DFT results

[optB88-vdW//rev-vdW-DF2] CH2CHC* → CHCHC* + H* on Co(0001) (remark: not checked against measurements): ΔE of reaction with adsorbates at infinite separation = -0.01 eV
[r2SCAN+rVV10 on r2SCAN geometries] interstitially incorporated Cu in amorphous Sc2O3, charge 0, mean over cells' lowest sites (remark: not checked against measurements; a learned potential made the glass; charge or spin leaves the guest in some cells): heat of solution relative to bulk Cu = 2.36 eV, solution energy (atomic Cu reference) = -1.77 eV
[r2SCAN meta-GGA] AlTi2C [P63/mmc, hexagonal], H(i) center, another low site, H next to 3 Al and 2 Ti, 1.76 Å from the nearest ideal Al site (remark: rough, from a coarse k-mesh): relaxation volume ΔV_rel = -1.5 Å3
[rev-vdW-DF2] the reaction CH3CH(CH2)CH3* → CH3CH(CH)CH3* + H* on Al/Ni-terminated NiAl(110) (remark: this method missed its lab check): forward barrier Ea,fwd, referenced to the adsorbed reactant = 0.74 eV